Computed values

| formula | symmetry | functional | compression modulus [GPa] |
|---|---|---|---|
| Ba5Co5O14 | C2 | r2SCAN+U | 108 |
| orthorhombic Tb<sub>11</sub>Ni<sub>4</sub>In<sub>9</sub> | Cmmm, #65 | r2SCAN | 71 |
| trigonal HgNi<sub>2</sub>Se<sub>3</sub> | P-3m1, #164 | r2SCAN+rVV10 | 66 |
| cubic Sr<sub>6</sub>VO<sub>8</sub> | Fm-3m, #225 | r2SCAN | 98 |
| cubic ThB<sub>12</sub> | Fm-3m, #225 | r2SCAN+rVV10 | 236 |
| alpha-Sr<sub>2</sub>P<sub>2</sub>O<sub>7</sub> | - | r2SCAN+rVV10 | 71 |
| tetragonal W<sub>4</sub>Mo<sub>3</sub> | I4/mmm, #139 | r2SCAN | 299 |
| monoclinic K<sub>2</sub>Hg<sub>2</sub>NiBr<sub>8</sub> | C2/m, #12 | r2SCAN+rVV10 | 18 |